{"compound": "bare β-Ga2O3(010)", "system": "ligand transfer O* + CCl4 → O-CCl3* + Cl*, which hands Cl to a top Ga atom (originally bonded to 3 O), 1.37 nm² cell", "method": "r²SCAN+rVV10", "remark": "not checked against measurements; includes a rearrangement of the surface; the surface is metastable, as it has a lower form", "energy change from the separated reactants to the product [eV]": -2.99}
{"compound": "cleavage of the Co–CH₃N(CH₃)CH₂CHN(CH₃)CH₃ bond in adsorbed Co(CH₃N(CH₃)CH₂CHN(CH₃)CH₃)Cl₂, yielding CoCl₂* + CH₃N(CH₃)CH₂CHN(CH₃)CH₃*, on Co/Si-terminated CoSi₂(110)", "method": "rev-vdW-DF2", "remark": "this method puts whole depositions too far uphill", "ΔrE for separately adsorbed species [eV]": -0.81}
{"compound": "the reaction hfac* + H2O* → Hhfac* + OH* on Ir(100)", "system": "Hhfac: hexafluoroacetylacetone (enol), hfac: hexafluoroacetylacetonate", "method": "RPBE//rev-vdW-DF2", "remark": "not checked against measurements", "ΔrE for separately adsorbed species [eV]": -0.09}
{"compound": "reaction Al(EtCp)Cl2* → AlCl2* + (EtCp)* on Al-terminated Ni2Al3(10-11)", "method": "rev-vdW-DF2", "remark": "this method puts whole depositions too far uphill", "ΔrE for separately adsorbed species [eV]": -0.31}
{"compound": "H loss from cyclo[C(CH₂CH₃)CH₂CH₂CH₂CH₂]* to the surface, giving cyclo[C(CH₂CH₃)CH₂CH₂CH₂CH]* + H*, on Rh(100)", "method": "rev-vdW-DF2", "remark": "not checked against measurements", "ΔrE for separately adsorbed species [eV]": -0.59}
{"compound": "hydroxylated α-cristobalite SiO₂(101) with 4.9 single silanols per nm²", "system": "reaction O-Hf(NEtMe)3* + AcOH → O-Hf(NEtMe)2(OAc)* + HNEtMe (co-reactant's ligand exchange; following O-H* + Hf(NEtMe)4 → O-Hf(NEtMe)3* + HNEtMe; the grafted Hf is bonded to one O and one OH of the surface), A = 1.63 nm² per surface cell", "method": "RPBE//r²SCAN+rVV10", "remark": "not checked against measurements; other bonds change too", "reaction energy ΔE, separated reactants → adsorbed products (before desorption) [eV]": -0.62}
{"compound": "reaction Al(N(CH3)2)(dmap)* → Al(N(CH3)2)* + dmap* on Al/Cu-terminated η2-CuAl(001) (axes b < c < a)", "system": "dmap: 1-dimethylamino-2-propoxide", "method": "r²SCAN+rVV10//rev-vdW-DF2", "remark": "this method puts whole depositions too far uphill", "ΔrE for separately adsorbed species [eV]": 0.54}
{"compound": "the reaction HCOOH* → HCO* + OH* on Ru(0001) precovered with 1.3 hfac per nm²", "system": "1.59 nm² cell, hfac: hexafluoroacetylacetonate", "method": "RPBE//rev-vdW-DF2", "remark": "not checked against measurements; an adsorbed state may be short-lived", "ΔrE for separately adsorbed species [eV]": -0.05}
{"compound": "SiI₃OH* → SiI₃* + OH* on the Mo/Si-terminated tetragonal MoSi₂(110) surface", "method": "optB88-vdW//rev-vdW-DF2", "remark": "not checked against measurements", "ΔrE for separately adsorbed species [eV]": 0.07}
{"compound": "BPSG (Si₂₈B₆P₄O₇₅ model, Si:B:P = 14:3:2)", "system": "reaction P-O + CH3OH → P-OCH3 + H-O of one molecule with one P-O bond, single representative site, bond length 1.57 Å, bond angle 163° at the leaving O, nearest neighbors 4 O for the attacked P and 1 P and 1 Si for the leaving O", "method": "PBE0-D3(BJ) on r²SCAN+rVV10 geometries", "remark": "the same calculation in r2SCAN+rVV10 missed its lab check on reaction energies; the glass is a bond-switching model", "overall reaction energy from the free gas molecule and guest-free glass to the product (negative if downhill) [eV]": 0.17}
{"compound": "hydrogenated amorphous carbon with 36 atomic percent hydrogen (simulated as C₉₆H₅₄)", "system": "reaction C=C + HBr → C(Br)-CH of one molecule with one C=C bond, minimum over the sampled bonds of this type", "method": "rev-vdW-DF2 on r²SCAN+rVV10 geometries", "remark": "the same calculation in r2SCAN+rVV10 missed its lab check on reaction energies; the glass is a bond-switching model", "overall reaction energy from the free gas molecule and guest-free glass to the product (negative if downhill) [eV]": -1.71}
{"compound": "SiBr₃(ads) → SiBr₂(ads) + Br(ads) on Si-terminated Mo₅Si₃(110)", "method": "optB88-vdW//rev-vdW-DF2", "remark": "not checked against measurements", "ΔrE for separately adsorbed species [eV]": -1.02}
{"compound": "the reaction AlF2I* → AlF2* + I* on Al-terminated NiAl(100)", "method": "RPBE//rev-vdW-DF2", "remark": "this method puts whole depositions too far uphill", "ΔrE for separately adsorbed species [eV]": -0.15}
{"compound": "bond scission in HCOOH* to give HCO* and OH* on Mo(110) with a pre-existing N(CH₃)₂ adlayer of density 4.5 nm⁻²", "system": "in-plane cell area 1.12 nm²", "method": "rev-vdW-DF2", "remark": "not checked against measurements; the layer rearranges into a higher form than its reference, and a lower one may exist", "ΔrE for separately adsorbed species [eV]": -1.40}
{"compound": "otherwise uncovered germanium (001) surface with 2×1 periodicity", "system": "reaction SbH2* → SbH* + H* (decomposition of an adsorbed fragment; the group's H moves to a surface Ge atom that is bonded to its site, and its Sb atom bonds to a surface Ge atom that is bonded to its site) at neighbouring atoms of two dimers in one row (Ge-SbH2 and Ge-H), A = 2.56 nm² per surface cell", "method": "RPBE//r²SCAN+rVV10", "remark": "not checked against measurements; a state with two lone dangling bonds may have a lower, spin-polarized form", "net energy change on reaction, ΔE [eV]": -0.17}
{"compound": "the reaction CuI* → Cu* + I* on Al/Cu-terminated θ-CuAl2(101)", "method": "optB88-vdW//rev-vdW-DF2", "remark": "this method puts whole depositions too far uphill", "ΔrE for separately adsorbed species [eV]": -0.11}